First-principles data

| Crystal | System | Theory | Center–ligand internuclear distance R(Hf–C) [Å] | Center–ligand internuclear distance R(Hf–N) [Å] | Smallest ∠(C–Hf–N) [degrees] | Maximum bond angle θ(C-Hf-N) [degrees] | Minimum N-Hf-N angle [degrees] | ∠(N–Hf–N)_max [degrees] |
|---|---|---|---|---|---|---|---|---|
| gaseous Hf(vinyl)(NMe2)3 | name: tris(dimethylamido)(vinyl)hafnium | ωB97X-D3(BJ) | 2.253 | 2.030 | 107 | 108 | 111 | 112 |